Calculated properties

## Si4CSn3 in Pmm2, orthorhombic, -1% biaxial strain in the (001) plane
GFN1-xTB (tight binding) results
energy relative to the unstrained cell: 1.767 meV/atom
mean in-plane stress, positive in tension: -1.190 GPa

## Li8SnGeO8 in Amm2, orthorhombic, +4.5% shear strain between [010] and [001]
rigid-ion Morse (force field) results
energy relative to the unstrained cell: 1.987 meV/atom
shear stress: 1.342 GPa

## W2B3 in Imm2, +0.5% biaxial strain in the (100) plane
SevenNet-0 (machine-learned potential) results
energy relative to the unstrained cell: 0.486 meV/atom
mean in-plane stress, positive in tension: 1.537 GPa

## HfZrO4 (HZO) in P-4m2, tetragonal, +1.2% biaxial strain in the (001) plane
PET-OMat-S (machine-learned potential) results
energy relative to the unstrained cell: 5.549 meV/atom
mean in-plane stress, positive in tension: 6.370 GPa

## MgPbSn2Se4 in P2/m, monoclinic, +5.4% shear strain between [100] and [010]
DFT (LDA) results
energy relative to the unstrained cell: 7.130 meV/atom
shear stress: 1.675 GPa

## tungstenite (tungsten disulfide) in P63/mmc, hexagonal, +1.2% shear strain between [1-100] and [0001]
r2SCAN+D3(BJ) results
energy relative to the unstrained cell: 0.137 meV/atom
shear stress: 0.202 GPa

## NaCl in R3m, +3% biaxial strain in the (11-20) plane
DFT (PBEsol) results
energy relative to the unstrained cell: 1.930 meV/atom
mean in-plane stress, positive in tension: 0.512 GPa

## Cd3Be2Se4Te in R3m, +1% uniaxial strain along [0001]
DFT (r2SCAN) results
energy relative to the unstrained cell: 0.747 meV/atom
uniaxial stress, positive in tension: 0.953 GPa

## AgAuCl4 (silver tetrachloroaurate) in C2/m, monoclinic, +4.5% uniaxial strain along [001], other dimensions held
rev-vdW-DF2 results
energy relative to the unstrained cell: 5.301 meV/atom
uniaxial stress, positive in tension: 1.330 GPa

## RuFeP2 in P21/m, +1% biaxial strain in the (001) plane, other dimensions held
DFT (PBEsol) results
remark: doubtful
energy relative to the unstrained cell: 3.719 meV/atom

## TaTiSi4 in P2/c, -1.5% biaxial strain in the (100) plane
PET-OMat-S (machine-learned potential) results
energy relative to the unstrained cell: 7.580 meV/atom
mean in-plane stress, positive in tension: -5.748 GPa

## Fe3Sn in P63/mmc, hexagonal, +1% biaxial strain in the (10-10) plane
HSEsol results
remark: doubtful
energy relative to the unstrained cell: 2.044 meV/atom
mean in-plane stress, positive in tension: 2.187 GPa

## Y3Cu2Pd2Ga4 in Cm, monoclinic, +1.5% biaxial strain in the (001) plane
SevenNet-0 (machine-learned potential) results
energy relative to the unstrained cell: 1.805 meV/atom
mean in-plane stress, positive in tension: 1.032 GPa

## CsNaOsO4 in I-4, tetragonal, +1% uniaxial strain along [001]
DFT (r2SCAN) results
energy relative to the unstrained cell: 0.080 meV/atom
uniaxial stress, positive in tension: 0.157 GPa

## anatase titanium dioxide, -2% biaxial strain in the (001) plane
PET-OMat-S (machine-learned potential) results
energy relative to the unstrained cell: 7.917 meV/atom
mean in-plane stress, positive in tension: -5.146 GPa

## YCuSnS3 in P21/m, monoclinic, -1.5% biaxial strain in the (001) plane
PET-OMAD-S (machine-learned potential) results
energy relative to the unstrained cell: 2.548 meV/atom
mean in-plane stress, positive in tension: -1.369 GPa

## Fe3CoN4 in P-43m, +1.5% biaxial strain in the (001) plane
PET-OMat-S (machine-learned potential) results
energy relative to the unstrained cell: 2.568 meV/atom
mean in-plane stress, positive in tension: 3.056 GPa

## InGaAl3Sb5 in R3m, +1.5% biaxial strain in the (0001) plane
PET-OMat-S (machine-learned potential) results
energy relative to the unstrained cell: 4.117 meV/atom
mean in-plane stress, positive in tension: 1.379 GPa

## FePd6Ni2 in Fmmm, orthorhombic, -1.2% biaxial strain in the (001) plane
PET-OMat-S (machine-learned potential) results
energy relative to the unstrained cell: 2.409 meV/atom
mean in-plane stress, positive in tension: -2.417 GPa

## BeHgZn2Se4 in R3m, rhombohedral, +3% uniaxial strain along [0001], other dimensions held
DFT (PBEsol) results
energy relative to the unstrained cell: 7.491 meV/atom
uniaxial stress, positive in tension: 3.608 GPa

## CuAg3Zn2Si2S8 in P1, triclinic, -2% uniaxial strain along [010]
MACE-MPA-0+D3(BJ) (machine-learned potential) results
energy relative to the unstrained cell: 1.262 meV/atom
uniaxial stress, positive in tension: -1.003 GPa

## TiCr2AlC2 in P63/mmc, +2% uniaxial strain along [0001], other dimensions held
MACE-MPA-0 (machine-learned potential) results
energy relative to the unstrained cell: 3.953 meV/atom
uniaxial stress, positive in tension: 5.843 GPa

## SnGe4Si7 in P3m1, trigonal, +1.5% biaxial strain in the (0001) plane
vdW-DF2 results
energy relative to the unstrained cell: 4.221 meV/atom
mean in-plane stress, positive in tension: 1.941 GPa

## Sc9Al3O2 in P-3m1, trigonal, -2.4% uniaxial strain along [11-20]
DFT (r2SCAN) results
energy relative to the unstrained cell: 5.022 meV/atom
uniaxial stress, positive in tension: -3.731 GPa

## InGa3Al2As2Sb4 in P1, triclinic, +2% uniaxial strain along [010]
DFT (PBEsol) results
energy relative to the unstrained cell: 2.725 meV/atom
uniaxial stress, positive in tension: 1.624 GPa

## rock salt thallium chloride in Fm-3m, cubic, +2% biaxial strain in the (110) plane, other dimensions held
GAM results
energy relative to the unstrained cell: 2.412 meV/atom
mean in-plane stress, positive in tension: 0.777 GPa

## ZrTaRu2 in P4/mmm, tetragonal, +2.4% uniaxial strain along [100]
PET-OMat-S (machine-learned potential) results
energy relative to the unstrained cell: 2.662 meV/atom
uniaxial stress, positive in tension: 1.851 GPa

## PbSnSeTe in Pmm2, orthorhombic, +2.4% biaxial strain in the (001) plane
DFT (r2SCAN) results
energy relative to the unstrained cell: 9.194 meV/atom
mean in-plane stress, positive in tension: 1.929 GPa

## Sc2S2Se in Immm, orthorhombic, +3% shear strain between [001] and [100]
SCAN+rVV10 results
energy relative to the unstrained cell: 2.719 meV/atom
shear stress: 1.316 GPa

## Au5Zn in P-62m, hexagonal, -1.5% uniaxial strain along [0001]
PET-OMat-S (machine-learned potential) results
energy relative to the unstrained cell: 1.122 meV/atom
uniaxial stress, positive in tension: -1.364 GPa

## VTi2Si3C6 in P3m1, trigonal, +1% uniaxial strain along [11-20]
MACE-MPA-0 (machine-learned potential) results
energy relative to the unstrained cell: 0.753 meV/atom
uniaxial stress, positive in tension: 2.064 GPa

## CdZrN2 in I41/amd, tetragonal, +1% uniaxial strain along [001]
DFT (PBEsol) results
energy relative to the unstrained cell: 0.323 meV/atom
uniaxial stress, positive in tension: 1.088 GPa